First-principles data

When RbCeS2 [R-3m] is calculated with r²SCAN, the theoretical band gap Eg is 0.93 eV.
We ran r²SCAN+rVV10 on LaPdSbO6 [P312] and found that its theoretical band gap Eg is 2.24 eV.